Simulation summary

DD-r²SCAN gives a Ni_Si center in sinoite (Si2N2O) (in its lowest form at each charge) (remark: the supercell may bias an open shell's anisotropy; not checked against measurements) a lowest of the three principal elastic dipole components, charge -1, Fermi level pinned to the VBM (positive = lattice dilation) of 5.7 eV, a middle principal elastic dipole moment at charge -1, Fermi level at VBM (sign convention: positive expands the crystal) of 8.7 eV and a largest principal elastic dipole component, q = -1, Fermi level referenced to and set at the VBM (positive sign for lattice dilation) of 12.2 eV. rev-vdW-DF2//r²SCAN+rVV10 gives ClF3 adsorbed on Si(100)-(2×1), with one NH2 and one H on each dimer, and every NH2 on the same side of the row (coverage 0.85 per nm², reacted: split into Cl (on Si) and 3 × F (on Si), 3 Cl-F bonds opened) (remark: not checked against measurements; other products may be lower) a reactive adsorption energy from the gas (negative if exothermic) of -10.40 eV. HSE06-D3(BJ)//r²SCAN+rVV10 predicts that the etch step (*O)3SiH + HF(g) + HF(g) → (*O)2SiHF + *OH + HF(g) (HF breaking the Si-O back bond, with a second HF as the proton's relay) on α-cristobalite SiO2(101) with 4.9 Si-H per nm² (1.63 nm² cell) (remark: not checked against measurements) has an E_coads (both molecules before reaction, negative when bound) of -0.67 eV, a ΣE(isolated products) − ΣE(isolated reactants) of 0.14 eV, an E(separated products) − E(separated reactants) at the best site found of -0.32 eV and a reaction energy ΔE_r (free reactants to adsorbed products, desorption excluded) of -0.20 eV. DFT (r2SCAN) predicts that an O atom (bonded to 3 Ga; 3.30 Å from the defect) at interstitial H (charge +1; as a hydroxyl; nearest metals Ga at 2.3 Å, Ga at 2.6 Å, In at 2.7 Å, Ga at 2.9 Å and Ga at 3.1 Å) in a-InGaZnO4 (low density, 4.75 g/cc) (remark: such values missed their lab check; a learned potential made the glass; includes a lasting rearrangement of the glass) has a ¹⁷O QCC (C_Q) of 5.73 MHz and an EFG asymmetry parameter η of 0.10. ωB97X-D3(BJ) predicts that gaseous CH2ClBr⁺ (doublet, cation of: bromochloromethane) has a C partial atomic charge (Hirshfeld) of 0.04 e, a q_Hirshfeld per H atom of 0.12 e, a Cl partial atomic charge (Hirshfeld) of 0.27 e, a Br partial atomic charge (Hirshfeld) of 0.45 e, a spin population (Hirshfeld) of the carbon atom of 0.02 and a Hirshfeld spin population on each H atom of 0.00. HSE06 + Boltzmann transport with a constant mean free path gives CsCl-type OsAl (r2SCAN structure) (remark: not checked against measurements) a [ρ(B) − ρ(0)]/ρ(0) (orbital, B ⊥ J, mean of three axes, Bλ = 100 T nm) of 0.44 %, a [ρ(B) − ρ(0)]/ρ(0) (orbital, B ⊥ J, mean of three axes, Bλ = 1000 T nm) of 13 %, a longitudinal orbital magnetoresistance Δρ/ρ at Bℓ = 100 T nm, averaged over three axes of 0.10 % and a longitudinal orbital magnetoresistance Δρ/ρ at Bℓ = 1000 T nm, averaged over three axes of 2.4 %. HSE06-D3(BJ)//r²SCAN+rVV10 predicts that the reaction O-[C4H12NSi]* + Hf(OtBu)4 → O-Hf(OtBu)3* + [C4H12NSi]OtBu (Hf(OtBu)4 = tetrakis(tert-butoxo)hafnium) at a full inhibitor layer of bis(dimethylamino)dimethylsilane (bound by SiMe2(NMe2)2 + H* → SiC4H12N* + C2H7N; 1.7 per nm²), less one molecule per cell, on amorphous HfO2 surface with an OH density of 6.7 nm⁻² (1.19 nm² cell) (remark: not checked against measurements; crowded by its periodic images; from a constrained structure, not a true saddle; one patch of a glass that a learned potential made) has an activation barrier from the adsorbed state of 1.58 eV. harmonic transition-state theory on rev-vdW-DF2 predicts that the surface reaction SiClN(C(CH3)(NCH(CH3)2))(CH(CH3)2)(ads) → SiN(C(CH3)(NCH(CH3)2))(CH(CH3)2)(ads) + Cl(ads) on NiSi(111) with Ni/Si termination (remark: this method missed its lab check on barriers) has a 300 °C reverse rate constant per site at unit coverages, log10(k/s⁻¹) of 2.5. RPBE ΔSCF on r²SCAN+rVV10 geometries gives an S atom (bonded to 3 Ir of the surface) of adsorbed atomic S on Ir(111) with one fcc-bound O atom per four top-layer Ir atoms (2×2 periodicity) (coverage 0.98 per nm²) (remark: not checked against measurements) a S 2p3/2 binding energy shift relative to S bonded to 2 H in gas-phase H2S, with the work function of the adsorbate-free surface added of -2.68 eV. scalar-relativistic Hartree-Fock gives an isolated pair of neutral Ti and Re atoms (lowest electronic state found, spin-unrestricted) (remark: unlike r2SCAN's) a twice the total spin projection (2S_z) at 0.35 Å of 1. DFT-LDA predicts that (Zn, O)-codoped rock-salt Al0.75Sc0.25N with 8.33% of the cations replaced by Zn and 8.33% of the anions by O (stress-free, one quasi-random Al32Sc12Zn4N44O4 cell) (remark: not checked against measurements) has an a lattice parameter of 4.154 Å. DFT (r2SCAN) gives an In atom (bonded to 5 O; 3.10 Å from the defect) at an O vacancy holding two H (charge 0; as two H on metals; the missing O was bonded to 3 In and 1 Zn; nearest metals In at 2.0 Å, In at 2.2 Å, In at 2.3 Å, Zn at 3.1 Å and Ga at 3.6 Å) in amorphous In-Ga-Zn-O (In:Ga:Zn = 2:1:1) (remark: not checked against measurements; a learned potential made the glass; with the core hole its sign may differ) an initial-state contribution to the In 1s binding energy shift from the average over In atoms in the defect-free film of 0.67 eV and an initial-state In 1s core-level shift (CLS) from the same atom's binding energy in the pristine structure of 0.12 eV.